Calculated properties

With DD-PBE0 on HSE06 geometries, we obtain for the point defect $\mathrm{Ge_{Zr}}$ in monoclinic ZrO$_{2}$ (P2$_{1}$/c, no. 14) (charge -1, spin 1/2, about C1 symmetry, nucleus: Zr with 7 O at 2.04 to 2.28 Å, 3.65 Å from the atom with the most spin) (remark: this charge is never the stable one; the isotropic part lacks core polarization) an axial ⁹¹Zr hyperfine coupling b (A∥ = a + 2b) of -1.46 MHz.